Q: What does DFT-r2SCAN give for Zr8C3N4 in C2/m?
A: The adsorption energy of F by r2SCAN is -2.325 eV.

Q: What does DFT-r2SCAN give for half-Heusler SnRhTi (311)?
A: The adsorption energy of F by r2SCAN is -1.558 eV.

Q: What does DFT-r2SCAN give for AlPdLu (11-21) in P-62m?
A: The adsorption energy of F by r2SCAN is -2.656 eV.

Task: estimate the DFT-r2SCAN result for NbSr2O4 (001) in I4/mmm (slab: large).
Answer: adsorption energy of F by r2SCAN -3.094 eV

Q: What does DFT-r2SCAN give for ZnCoHf (010) in Imma (slab: large)?
A: The adsorption energy of F by r2SCAN is -3.017 eV.

Task: estimate the DFT-r2SCAN result for Ga3Ta2Zr3 (10-10) in P63/mcm.
Answer: adsorption energy of F by r2SCAN -2.947 eV

Q: What does DFT-r2SCAN give for Al2MnPu (112) in Cmcm?
A: The adsorption energy of F by r2SCAN is -1.942 eV.

Q: What does DFT-r2SCAN give for Ti4C3N (01-18) in R-3m?
A: The adsorption energy of F by r2SCAN is -1.113 eV.

Q: What does DFT-r2SCAN give for the (10-10) surface of Ti4GeN3 in P63/mmc?
A: The adsorption energy of F by r2SCAN is -2.105 eV.

Q: What does DFT-r2SCAN give for the (110) surface of Ta4Nb4Mo in I4/mmm?
A: The adsorption energy of F by r2SCAN is -2.221 eV.

Q: What does DFT-r2SCAN give for Ga16Rh7Ti6 (110) in Fm-3m (slab: large)?
A: The adsorption energy of F by r2SCAN is -2.053 eV.

Task: estimate the DFT-r2SCAN result for Al2Ga2Co3 (0001) in R-3m.
Answer: adsorption energy of F by r2SCAN -0.943 eV